DFT results

Calculations on LuPrO3 perovskite with HSE06 hybrid DFT (remark: 4f levels left out) yield a computed Eg of 6.17 eV.

Calculations on C2H2ClN3 (Pca21) with HSE06 hybrid DFT yield a computed Eg of 6.00 eV.

Calculations on V2SnCaO8 (C2/m) with HSE06 hybrid DFT yield a computed Eg of 4.66 eV.

Calculations on Ag2PO4 (P21/m) with HSE06 hybrid DFT yield a computed Eg of 0.00 eV.